- MgHf₄InN₂ (P6̄m2, no. 187): r2SCAN+SOC E_form -1.04 eV per atom
- InAl₄P₃As₂ (I4̄m2, no. 119): GFN1-xTB (tight binding) incompressibility 67 GPa
- TiMo (Cmm2, no. 35): DFT-PBEsol V/N 15.7 Å^3/atom
- InGaAl₂N₄ (I4̄, no. 82): PBEsol on HSE06 bands + SOC orientation-averaged electron mobility at room temperature 796.8 cm²/Vs, basal-plane component of the electron mobility tensor at room temperature 830.8 cm²/Vs, electron mobility along the c axis at room temperature 728.7 cm²/Vs, average electron mobility in the strained plane at room temperature 830.8 cm²/Vs, electron mobility μ_e normal to the strain plane at room temperature 728.7 cm²/Vs, μ_p at room temperature (isotropic average) 25.38 cm²/Vs
- half-Heusler ZrPdSn, +2% equibiaxial strain in (111): PET-MAD-S 1.6 (machine-learned potential) strain energy per atom 11.75 meV atom⁻¹, mean in-plane normal stress in the tension-positive convention 4.261 GPa
- PbCd3Se3Te (Pmm2), +3% biaxial strain in the (010) plane: DFT-HSE06 calculated E_g^dir 2.162 eV
- Sc₂AuZnSi₂ (P6̄m2, no. 187): DFT-r2SCAN elastic constant C33 93.30 GPa, elastic constant C44 62.28 GPa, Poisson's ratio (Voigt–Reuss–Hill average) 0.276, longitudinal wave velocity of the polycrystalline aggregate 5.170 km s⁻¹, S-wave velocity of the polycrystalline material 2.875 km s⁻¹, elastic-constant Debye temperature T_D 367.7 K
- Ti₄S₇Te (R3m, no. 160): PET-MAD-S 1.6 (machine-learned potential) (remark: without LO-TO splitting) maximum zone-center phonon frequency (no LO-TO splitting) 377 cm-1